Computed values

| Crystal | Symmetry | Method | Remark | Formation energy from the elements [eV per atom] |
|---|---|---|---|---|
| trigonal S₄Sn₃Te₄V | P3m1, #156 | DFT-HSE06 | doubtful: it includes the strain energy of another functional's geometry | -0.31 |
| rhombohedral BiLaO₆SrZr | R3, #146 | vdW-DF-cx | doubtful: it includes the strain energy of another functional's geometry | -2.97 |
| orthorhombic Cd₂HgS₂Se | Imm2, #44 | PET-MAD-S 1.6 (machine-learned potential) | - | -0.62 |
| rhombohedral Cu₃LiNa₂Si₆ | R32, #155 | optB86b-vdW | doubtful: it includes the strain energy of another functional's geometry | 0.25 |
| monoclinic AgPd₅ | C2/m, #12 | PET-OMat-S (machine-learned potential) | - | -0.02 |
| rhombohedral CGeSi₈ | R3m, #160 | DFT (LDA) | doubtful: it includes the strain energy of another functional's geometry | 0.20 |
| tetragonal Ir₂MgSn₂ | P4/nmm, #129 | DFT-HSE06 | - | -0.21 |
| CaAu5Si2 | Immm | rev-vdW-DF2 | doubtful: it includes the strain energy of another functional's geometry | -0.31 |
| SnPb4S5 | R-3m | DFT-PBEsol | - | -0.53 |
| tetragonal Re₅Ta₄Ti | P4/mmm, #123 | DFT (LDA) | doubtful: it includes the strain energy of another functional's geometry | -0.38 |
| trigonal LiNaTe₂Zn | P3m1, #156 | RPA@r2SCAN | - | -0.95 |
| tetragonal CuMnP₂Y | I4̄m2, #119 | DFT-PBEsol | not the ground state | -0.81 |